First-principles data

At the r²SCAN level, Au on the Si site (AuSi) in IrSi (space group #62) (rich limits set by the pure elements or spontaneous vacancies, ignoring other compounds) (remark: not checked against measurements) shows a heat of solution of bulk gold at the Ir-rich limit of 1.98 eV and a heat of solution of bulk gold at the Si-rich limit of 3.44 eV.
At the RPBE//rev-vdW-DF2 level, atomic nitrogen on η2-CuAl(001) with Al/Cu termination, b < c < a axis convention (1.23 nm² cell) (remark: not checked against measurements; the surface itself rearranges; at best metastable in rev-vdW-DF2; may be far too high, as forms that rebuild the surface were set aside) shows an average formation energy per adsorbate with respect to N2 gas, 10.6 adsorbates/nm² of -0.28 eV.
According to HSE06 on r2SCAN geometries, a Ga atom (bonded to 4 O; 3.08 Å from the defect) at interstitial H (charge +1; as a hydroxyl; nearest metals Ga at 2.6 Å, In at 2.7 Å, In at 2.8 Å, In at 2.8 Å and Ga at 3.1 Å) in amorphous indium gallium oxide with an atomic In:Ga ratio of 2:1 (remark: such values missed their lab check; a learned potential made the glass) has a C_Q(⁷¹Ga) of 8.2 MHz.
According to ωB97M-V/SMD//B3LYP-D4, the cleavage by aqueous HF of the Nb–N bond in a NbO(OH)2-NHNbO(OH)2 cluster modeling the oxidized surface of niobium nitride (3 further explicit waters, etchant at 1 mol/L, a path on which the metal first binds the new group) (remark: this method missed its lab check; the change with temperature is unreliable; the metal has fewer neighbors than in many solids, so may react far more easily than its film; the metal may hold too few waters; ωB97M-V's barriers on metals are below measured ones; forms with a further bridge, which can be much lower, were left out) has a Gibbs free energy barrier at 80 °C (largest rise from the reactants or any preceding minimum) of 29.3 kJ/mol and a log10(k_Eyring/s⁻¹) per bond at 80 °C with 1 mol/L etchant of 8.5.
At the HISS level, Mg on the Al site (MgAl) in theta-Al2O3 (on the Al site with 6 O neighbours at a mean 1.93 Å, net spin 1 μB at charge 0 and 0 μB at charge -1) shows a ΔQ in the one-dimensional configuration coordinate diagram (0/-1) of 1.72 amu^½ Å and a largest single-atom relaxation between charge states 0 and -1 of 0.19 Å.
According to PBEsol on r2SCAN+rVV10 geometries, a shorted MIM capacitor with a wurtzite Al0.67Sc0.33N(0001) dielectric and Mo(110) electrodes (8 cation planes thick, ordered alloy with zigzag chains of the rarer cation, bcc Mo strained to fit the film, single domain, with Ga in place of all the outermost cations at its top interface, polarized toward the top interface) (remark: the same calculation in HSE06 missed its lab check) has an electron barrier height for polarization directed away from the interface of 0.71 eV, a conduction-band offset from the electrode Fermi level (P toward the interface) of 1.70 eV, a hole Schottky barrier height with polarization pointing away from the interface of 2.14 eV and a hole barrier height for polarization directed toward the interface of 1.14 eV.
At the r2SCAN+rVV10 level, a free-standing (101) film of 8 cation layers cut from polar orthorhombic (Pca21) HfO2 (polar axis c, with 2 H2O taken up on each face and 1 × (H⁺ taken off on the positive face and H⁺ added on the negative face) per 36 Å² cell) (remark: not checked against measurements; the bare film is only metastable; sensitive to the arrangement of H) shows an ionization potential change ΔI compared with the bare slab (bulk valence band top to vacuum level, both faces averaged) of -0.57 eV.
According to r²SCAN, an In atom (bonded to 5 O at 2.05 to 2.38 Å) in amorphous indium zinc oxide with an atomic In:Zn ratio of 5:1 (defect-free, quenched sample 7) (remark: such values missed their lab check, which had only other elements; a learned potential made the glass) has a ¹¹⁵In nuclear quadrupole coupling constant (C_Q) of -207 MHz and a quadrupole asymmetry parameter η of 0.78.
According to HSE06 ΔSCF on r2SCAN geometries, S on the P site (SP) in zincblende GaP (space group #216) (charge +1, atom: P with 4 Ga at 2.34 to 2.38 Å, 3.9 Å from the defect) (remark: such values missed their lab check, which had only other elements; one k-point can split like atoms by about 0.3 eV) has a P 2p core-level shift relative to the perfect crystal of 0.34 eV.
At the PBEsol on rescaled r2SCAN geometries level, a free-standing 0.67 nm thick (100) film of TaC (space group Fm-3m) (3 atomic layers) shows a density of states at the Fermi level of 0.311 states/(eV atom).
According to r²SCAN, tin interstitial in amorphous La2O3 (charge +2, mean over cells' lowest sites) (remark: a learned potential made the glass) has a QB(Sn) of 1.23 e and a total magnetic moment of 0.0 Bohr magnetons.
At the r2SCAN+rVV10 level, Si2Cl6 adsorption on clean P6_3mc ZnO(10-10) (coverage 0.75 per nm², intact) (remark: at best metastable, as a reacted form is lower in r2SCAN+rVV10) shows a total Bader charge summed over the adsorbate atoms, net of nuclear charge of 0.19 e and a vacuum level shift upon adsorption of 0.15 eV.
At the r2SCAN-D4//rev-vdW-DF2 level, solid Mo(C9H14N2)(CO)5 (C9H14N2 has SMILES C=CCN1[C-]=[N+](CC=C)CC1) (molecular crystal, space group P21/c, 4 formula units per primitive cell, hypothetical packing copied from the W analogue) (remark: the same calculation in rev-vdW-DF2 missed its lab check on differences between like compounds) shows an electronic energy change on sublimation (no vibrational terms) of 120.9 kJ/mol, a ΔH_subl at T = 298 K of 115.6 kJ/mol and a static sublimation energy (D4 dispersion term only) of 72.0 kJ/mol.
At the r2SCAN+rVV10 on rescaled PBEsol geometries level, the surface step with line direction [0001] on the (10-10) plane of Co (space group #194) (unreconstructed, terrace ending in a close pair of planes, one layer high, from the vicinal (6-1-50) surface with terraces 13.5 Å wide, lowest-energy edge termination in PBEsol, whose least coordinated atom is Co with 7 neighbours) (remark: this method missed its lab check) shows a ledge formation energy per edge repeat unit of 496 meV and a step energy per unit length of 123.8 meV/Å.
At the r2SCAN on HSE06 geometries level, a W–H defect pair (W_{Hf}–H_{i}) in ordered Hf0.5Zr0.5O2 (space group #7) (polar orthorhombic phase, Hf and Zr in alternate (001) planes, charge 0, spin 1/2, about C1 symmetry, nucleus: W with 1 H at 1.65 Å and 7 O at 2.05 to 2.22 Å, part of the defect and with the most spin) shows a Voronoi spin population of the atom of 0.771 electrons.
According to PBEsol ΔSCF on r2SCAN+rVV10 geometries, a Hf atom (bonded to 4 N, and to N of the surface) of intact adsorbed Hf(NMe2)4 on β-Si3N4 (10-10) surface without adsorbates (coverage 0.76 per nm²) (remark: its lab check passed, but had no case like this; its calibration, in a metal, may not carry over; at best metastable, as a reacted form is lower; a bond of the surface opens; less sure, as electrons probably drifted into a level that the hole pulls down; less sure for a transition metal in a compound) has a Hf 4f7/2 BE (vs. E_vac of the adsorbate-free surface, one-point calibration to experiment) of 22.30 eV.